Simulation summary

| Formula | Space group | Functional | Remark | Result |
|---|---|---|---|---|
| Y2S3(10-1) on SrTiO3(100) | - | r2SCAN+rVV10 | - | separation work 1.09 J/m2; shortest interatomic distance across the interface 2.24 angstrom; dipole potential step across the interface 1.73 eV |
| Sc4GaTe3 | P2/c | r2SCAN+rVV10 | - | V/N 24.4 Å³/atom |
| CaSe(100) on BaZrN2(001) | - | r2SCAN+rVV10 | - | separation work 1.03 J/m2; shortest interatomic distance across the interface 2.79 angstrom; dipole potential step across the interface 2.40 eV |
| junction between InP and Hg0.5Zn0.5Se, pseudomorphic on InP(110) | - | HSE06 with spin–orbit coupling | - | hole barrier from InP into Hg0.5Zn0.5Se 0.0396 eV; calculated bandgap of InP 1.38 eV; calculated bandgap of Hg0.5Zn0.5Se 0.850 eV |
| Fm-3m CaO(100) on P-3m1 MgAl2C2(0001) | - | r2SCAN+rVV10 | - | separation work 0.746 J/m2; shortest interatomic distance across the interface 1.95 angstrom; dipole potential step across the interface -1.96 eV |
| FeB(110) on InGaAs2(100) [zincblende (110)] | - | r2SCAN+rVV10 | - | shortest interatomic distance across the interface 2.06 angstrom |
| Na(100) on Li2AgSb(100) | - | r2SCAN+rVV10 | this method failed a lab check: work of separation | separation work 0.674 J/m2 |
| YRh2(110) on InTaO4(010), fit 2 | - | r2SCAN+rVV10 | this method failed a lab check: work of separation | separation work 2.38 J/m2 |
| PdSe2 on HfNBr | - | r2SCAN+rVV10 | - | interlayer adhesion energy 13.2 meV/Å^2; interlayer distance d 3.39 angstrom; interlayer dipole step 0.102 eV |
| Ir(001) on rock salt-type CaO(001) | - | r2SCAN+rVV10 | - | equilibrium interfacial distance d0 2.50 angstrom |
| Al6Ge5(10-11)/AgCoO2(0001) | - | r2SCAN+rVV10 with HSE06 band edges | - | hole barrier from Al6Ge5 into AgCoO2 1.90 eV; electron barrier from AgCoO2 into Al6Ge5 -0.0845 eV |
| HfMg on top of a-SiO2 | - | r²SCAN | a learned potential made the glass | EWF 3.35 eV; work function of the separated electrode 3.33 eV; work of adhesion Wad for rigid separation 1.59 J/m2 |